## reaction Mo(CH2CHCH2)Cp(CO)2* → MoCp(CO)2* + CH2CHCH2* on Mo(321) precovered with 1.8 CH2CHCH2 per nm², surface cell area 1.67 nm²
RPBE//rev-vdW-DF2 results
remark: the barrier may be far too high, as the path may not begin at the reactant's lowest pose; the layer rearranges into a higher form than its reference, and a lower one may exist; the search may have missed a lower arrangement of the layer; the clean surface was searched harder than the layer; the saddle is mainly another motion than the bond's breaking; the clean surface's value is doubtful; it binds differently on the clean surface
transition-state destabilisation relative to the clean surface, both energies referenced to the gas (positive = less stable): 1.04 eV